Computed values

r2SCAN meta-GGA run on LiB [P63/mmc] finished: net magnetic moment = 0.0 μB/atom
r2SCAN meta-GGA run on wurtzite GeSi finished: volume = 21 Å³/atom
r2SCAN meta-GGA run on Mn2FeB4 [Immm, #71], (121)-oriented surface finished: work function = 4.8 eV
r2SCAN meta-GGA run on CaZnPt2O6 [Cmmm, #65] finished: volume = 12 Å³/atom
r2SCAN+D4 run on Pt3Te2 [C2/m, #12] finished: net magnetic moment = 0.0 μB/atom
HSE06 hybrid DFT run on nitrosyl hexafluorophosphate ((NO)(PF6)) [R3, #146] finished: calculated band gap = 4.3 eV
r2SCAN meta-GGA run on ZrMo2N4 [Cc, #9] finished: bulk modulus = 259 GPa
r2SCAN meta-GGA run on Zn2In2RhVO9 [Cmcm] finished: formation energy = -1.8 eV/atom
r2SCAN meta-GGA run on Y3Pt3InSb2 [Imm2, #44], (051)-oriented surface finished: surface energy = 1.2 J/m2
r2SCAN+rVV10 run on LiYCd2Te4 [P-3m1, #164] finished: density = 5.43 g/cm³, energy above competing phases = 52 meV/atom, cohesive energy = 3.30 eV/atom
r2SCAN meta-GGA run on ZnAl2As2Te [Pmn2_1, #31] finished: formation energy = -0.6 eV/atom
HSE06 with spin-orbit coupling where it matters, at 300 K run on Mn3CrO4 [Cmmm, #65], carriers: holes (remark: without spin-orbit coupling) finished: density-of-states mass of the holes in HSE06 = 5.16 mₑ